Calculated properties

Formula & Space group & Case & Functional & Remark & E_form [eV] \\
\hline
intermetallic V2Mn3Ru3 & R3m & neutral Ru-site vacancy (v_Ru) (site 2 of 3), 32-atom supercell, referenced to the pure elements & r2SCAN meta-GGA & doubtful & 1.88 \\
intermetallic ZrMn6GaSn5 & P-6m2 & neutral Sn-site vacancy (V_Sn) (site 1 of 4), 39-atom supercell, referenced to the pure elements & r²SCAN+rVV10 & doubtful: it includes the strain energy of another functional's geometry & 1.86 \\
titanium cobalt palladium arsenide Ti3Co2Pd2As4 & Pm & neutral Pd-site vacancy (V_Pd) (10-fold site), 33-atom supercell, referenced to the pure elements & DFT (PBEsol) & - & 1.09 \\
intermetallic CaGa4 & P-1 & neutral Ga-site vacancy (V_Ga) (site 1 of 2), 25-atom cell, Ga-rich growth conditions & r²SCAN+SOC & doubtful: it includes the strain energy of another functional's geometry & 0.63 \\
intermetallic ScNi4Zn & F-43m & neutral Ni-site vacancy (V_Ni), 24-atom supercell, referenced to the pure elements & DFT (PBEsol) & - & 1.68 \\
intermetallic WRh3 & C2/m & neutral W-on-Rh antisite defect (W_Rh) (site 2 of 3), 32-atom cell, Rh-rich growth conditions & PET-OMat-S (machine-learned potential) & - & 1.72 \\
W2GeSi3 & P21/m & neutral Si vacancy (site 1 of 3), 24-atom cell, from the pure elements & PET-OMat-S (machine-learned potential) & - & 1.96 \\
SnSiGe2 & Amm2 & neutral Sn vacancy (next to 4 Ge), 32-atom cell, from the pure elements & DFT-LDA & doubtful: it includes the strain energy of another functional's geometry & 2.62 \\